DFT results

We ran DFT-r2SCAN on GaN: GaN with 3 N removed, in charge state +2, structure eaae89 and found that its energy change from the start is -0.26 eV.
We ran PBEsol on Si: the Si(001) surface with 2 N, 1 O and 1 H added, and 1 Si removed, structure 63af99 and found that its energy change from the start is 0.97 eV.